According to HISS, interstitial O in HfO2 [Pca21] (net spin 1 μB at charge -1 and 0 μB at charge -2) (remark: one charge is never the lowest (negative U); such values missed their lab check) has a free-to-bound emission linewidth at 0 K (electron capture in charge state -1) of 0.68 eV.
At the DD-r²SCAN level, W on Si's site in 3C-SiC [F-43m] (net spin 0 μB at charge +2 and 1 μB at charge +1) (remark: such values missed their lab check) shows a free-to-bound emission linewidth at 0 K (electron capture in charge state +2) of 0.40 eV and a PL FWHM (0 K, hole capture, initial charge +1) of 0.41 eV.